Computed values

We ran PET-OMAD-S (machine-learned potential) on TiSiC₂ (P6₃mc) (remark: without LO-TO splitting) and found that its highest optical phonon frequency at Γ is 785 1/cm.
We ran r2SCAN+D3(BJ) on Tl2O2ClI (Pmm2) (+2.4% biaxial strain in the (001) plane) (remark: without LO-TO splitting) and found that its highest optical phonon frequency at Γ is 505 1/cm.
We ran PBEsol on LiTlTiF6 (P312) (remark: without LO-TO splitting) and found that its highest optical phonon frequency at Γ is 583 1/cm.
When ZrCo₂P₂ (P3̄m1) (under an applied pressure of 1.5 GPa) is calculated with PBEsol (remark: without LO-TO splitting), the highest optical phonon frequency at Γ is 423 1/cm.
When GeSe₂ (R3̄m) (keeping the PtSe₂ lattice) is calculated with rVV10 (remark: without LO-TO splitting), the highest optical phonon frequency at Γ is 240 1/cm.
We ran HSE06+D3(BJ) on ordered W₀.₅Mo₀.₅S₁.₇₅Se₀.₂₅ (P3m1) (remark: without LO-TO splitting) and found that its highest optical phonon frequency at Γ is 502 1/cm.
When ordered Cd₀.₂₅Zn₀.₇₅Se₀.₅S₀.₂₅Te₀.₂₅ (Cm) is calculated with PBEsol (remark: without LO-TO splitting), the highest optical phonon frequency at Γ is 271 1/cm.
We ran r2SCAN on ZrTa₇ (P4/mmm) (remark: without LO-TO splitting) and found that its highest optical phonon frequency at Γ is 186 1/cm.
When ordered Sc₂In₀.₅Al₀.₅ (P6̄m2) (+3% [0001]/[11̄00] shear strain) is calculated with PBEsol (remark: without LO-TO splitting), the highest optical phonon frequency at Γ is 285 1/cm.
When MgTiN₂ (I4₁/amd) is calculated with PBEsol (remark: without LO-TO splitting), the highest optical phonon frequency at Γ is 590 1/cm.
When ordered LiCl₀.₇₅Br₀.₂₅ (Pm3̄m) (+2.4% biaxial (001) strain at constant perpendicular cell length) is calculated with PBEsol (remark: without LO-TO splitting), the highest optical phonon frequency at Γ is 305 1/cm.
When BaAgZn2 (Fm-3m) is calculated with MACE-MPA-0 (machine-learned potential) (remark: without LO-TO splitting), the highest optical phonon frequency at Γ is 125 1/cm.
When ordered Cd₀.₇₅Mg₀.₂₅Se₀.₇₅Te₀.₂₅ (P3m1) is calculated with PET-MAD-S 1.6 (machine-learned potential) (remark: without LO-TO splitting), the highest optical phonon frequency at Γ is 304 1/cm.
We ran HSE06 on BaMgAl (I4/mmm) (remark: without LO-TO splitting) and found that its highest optical phonon frequency at Γ is 285 1/cm.
When Pd₂Tl₃ (P3̄m1) is calculated with LDA (remark: without LO-TO splitting), the highest optical phonon frequency at Γ is 155 1/cm.
When Fe₃Zn (Pm3̄m) is calculated with PBEsol (remark: without LO-TO splitting), the highest optical phonon frequency at Γ is 306 1/cm.